DFT results

Crystal, Symmetry, Case, Theory, Average DOS within approximately ±0.4 eV of the Fermi level [states/eV per atom]
tetragonal RbCuFCl₂, No. 140, -, GGA-PBEsol, 0.220
tetragonal CsAgCl₃, No. 139, "neutral V_Cl (5-fold site), supercell size: 40 atoms", r²SCAN, 0.237
Nb4Mo5, P-3m1, "neutral Mo vacancy (next to 1 Mo and 7 Nb), 36-atom cell", r²SCAN, 0.610
tetragonal MgYSc₄, No. 123, "Hf_Y, 1 out of 4", HSE, 1.127